DFT results

| crystal | symmetry | system | method | remark | result | measured |
|---|---|---|---|---|---|---|
| CaB2N3H13 | P2_1/c, No. 14 | substitutional carbon on the nitrogen site (C_N) (site 3 of 3), substitution level 1/12 | HSE06+D3 | - | lattice parameter a 10.06 Å; unit-cell parameter c 10.07 Å; average distance from the dopant site to its 3 nearest neighbors 1.081 Å; relative change in volume per atom 1.386 % | - |
| L12 NbRu3 | - | substitutional rhenium on the niobium site (Re_Nb), substitution level 1/8 | AM05 | - | electronic density of states near the Fermi level (within about 0.4 eV) 1.063 states/eV per atom | - |
| Mg2Cd2SeTe3 | R3m, No. 160 | substitutional mercury on the cadmium site (Hg_Cd) (next to 4 Te), substitution level 1/8 | HSE06 | doubtful: it includes the strain energy of another functional's geometry | substitution energy E_sub 0.7 eV | - |
| YMnCrSi2 | I-4m2 | - | r²SCAN | - | electronic density of states near the Fermi level (within about 0.4 eV) 0.493 states/eV per atom; spin polarization near E_F 10.95 %; max. atomic spin moment m_s 3.158 μB | - |
| Ba2MgAu6Si | R-3m, No. 166 | (10-10) slab, thickness t = 7.8 Å | r²SCAN | - | E_surf 0.7 J m⁻² | - |
| LaCuGa | P-62m | (10-10) surface, 12.2 Å film | PBEsol | - | electron work function 2.8 eV | - |
| zinc blende GaAs | F-43m, No. 216 | - | SOGGA11 | - | calculated widest band gap in the vicinity of the Fermi level 0.813 eV; calculated HOMO-LUMO energy gap ΔE_HL 0.813 eV | band gap 1.43 eV (sphalerite, at Γ) |
| VP2O7 | P1 | neutral O vacancy (site 2 of 4), 40-atom cell | r2SCAN+D3(BJ)-ATM | - | calculated widest band gap in the vicinity of the Fermi level 1.686 eV; calculated HOMO-LUMO energy gap ΔE_HL 1.686 eV | - |